Hf3ZrCN2 (R3m, rhombohedral), O replacing N (ON) (next to 6 Hf), substituted fraction x = 1/8 / PBEsol / substitutional energy -1.26 eV
GeSi2 (Pmna, orthorhombic), B replacing Si (BSi) (next to 4 Si), substituted fraction x = 1/16 / PBEsol / substitutional energy 0.68 eV
HfPd3 (Pm-3m), Ti substituting for Hf, 1 in 8 / vdW-DF2 (remark: doubtful: it includes the strain energy of another functional's geometry) / substitutional energy 0.58 eV
La2Ni4SbAs3 (P-4m2, tetragonal), Ga replacing Sb (GaSb), substituted fraction x = 1/4 / r2SCAN / substitutional energy -0.36 eV